DFT results

Ti4V2C3 in P31m, trigonal was studied in DFT (PBEsol), where its average volume per atom equals 12 Å3/atom.

Within DFT (PBEsol), MgHgZnSe3 in P3m1, trigonal is found to have a K_0 of 53 GPa.

CuAg in Pmmn was studied in EAM (force field), where its arithmetic mean of the Voigt and Reuss shear moduli equals 28.28 GPa, its Young's modulus (Voigt–Reuss–Hill average) equals 78.19 GPa, its VRH Poisson's ratio equals 0.382, its longitudinal sound velocity v_l (polycrystalline) equals 3.946 km s⁻¹, its transverse acoustic velocity v_T in polycrystalline form equals 1.722 km s⁻¹ and its Debye temperature from elastic constants equals 235.2 K.

BaScP in P4/nmm, tetragonal was studied in HSE06 hybrid DFT, where its average volume per atom equals 32 Å3/atom.

Within DFT (PBEsol), MgS2 in Pnnm, orthorhombic is found to have an average volume per atom of 19 Å3/atom.

ordered HgS0.25Se0.5Te0.25 in C2/m, monoclinic (on the lattice of Sn4SSe2Te) was studied in r2SCAN meta-GGA (remark: without LO-TO splitting), where its highest Γ-point phonon frequency equals 175 cm⁻¹.

Within HISS, MgScPtRh in F-43m, cubic is found to have an average volume per atom of 16 Å3/atom.

Within HSE06 hybrid DFT, Ni3AuIn4 in Im-3m, cubic is found to have a formation energy from the elements of -0.1 eV per atom.

Within r2SCAN meta-GGA, BaAuAs in P-6m2 is found to have an a of 4.549 Å, a lattice constant c of 4.619 Å, a density of 8.208 g/cm^3, a nearest-neighbor distance averaged over all atoms of 2.917 Å and an avg. distance from Au to its 3 NNs of 2.627 Å.

Within rMGGAC, SrZnSi2N4 in I-4 is found to have a harmonic mean of the directional hole effective masses of 1.717 m_e.

RbKLiP in P6_3mc, hexagonal was studied in PET-OMat-S (machine-learned potential) (remark: without LO-TO splitting), where its highest Γ-point phonon frequency equals 294 cm⁻¹.

Sn2Pb9Si in P3m1 was studied in HISS, where its calculated bandgap equals 0.0 eV.

Within r²SCAN0, AcInF6 in R-3m (at 8 GPa) is found to have a calculated bandgap of 9.0 eV.

Within r2SCAN meta-GGA, BaPd2Si in R-3m, rhombohedral is found to have a ρλ product along [001] of 75.94 10⁻¹⁶ Ω m².

BN in Fmm2, orthorhombic (-2% biaxial strain in the (010) plane) was studied in HSE06 hybrid DFT, where its calculated bandgap equals 4.7 eV. When unstrained BN (phase not stated) is measured, the band gap is 5.9 eV (298 K).

Na2InI3 in Immm was studied in HSE06 hybrid DFT, where its calculated bandgap equals 2.9 eV.

CsRb2LuI6 in R3, rhombohedral was studied in HSE06 hybrid DFT, where its calculated bandgap equals 4.9 eV.

Within r2SCAN meta-GGA, Ge4C in R3m, rhombohedral (+1% biaxial strain in the (0001) plane) (remark: without LO-TO splitting) is found to have a highest Γ-point phonon frequency of 633 cm⁻¹.

cooperite (PtS) (-0.5% uniaxial strain along [100]) was studied in PBEsol0+SOC, where its strain energy E_s equals 0.235 meV per atom and its tension-positive uniaxial stress equals -0.850 GPa.

K3H2F in Immm, orthorhombic (at 4.5 GPa) was studied in r²SCAN+D3(BJ), where its average volume per atom equals 17 Å3/atom.

Within r²SCAN+D3(BJ), As5P3 in P3m1, trigonal (+1% uniaxial strain along [11-20]) is found to have a lowest zone-center optical phonon frequency (negative if imaginary) of 82.19 cm⁻¹.

Ta2CTe2 in R-3m was studied in r2SCAN meta-GGA (remark: doubtful: it includes the strain energy of another functional's geometry), where its formation energy from the elements equals -0.5 eV per atom.

Within r²SCAN+D3(BJ), BBr3 in P6_3/m, hexagonal (at 2 GPa) is found to have a lowest zone-center optical phonon frequency (negative if imaginary) of 44.89 cm⁻¹.

LaYAgMg in P4mm, tetragonal was studied in r2SCAN meta-GGA, where its formation energy from the elements equals -0.2 eV per atom.